Calculated properties

When Cr3MnGa2 (P4mm) is calculated with DFT-r2SCAN, the mass density is 6.96 g/cm^3, the energy relative to the most stable decomposition products is 40 meV/atom, the cohesive energy (E_coh) is 3.32 eV per atom and the electronic density of states at the Fermi level N(EF) is 0.54 per eV per atom.
When MoSr4O6 (R-3c) is calculated with DFT-HSE06, the calculated energy gap is 1.8 eV.
We ran derived from displacements and Berry phases for the dielectric response (r2SCAN) on PaGaMn2O6 (R3) and found that its mean wavenumber of the polar vibrational modes is 224 cm⁻¹.
We ran HSE06+D3 on Ge5Te6 (R-3m) and found that its fractional four-phonon scattering rate Γ4/Γ_tot of heat-carrying phonons at 300 K from the HSE06 Boltzmann transport equation (BTE) is 9.2 % and its phonon MFP at 50% of cumulative κL at 300 K from the HSE06 Boltzmann transport equation is 14.7 nm.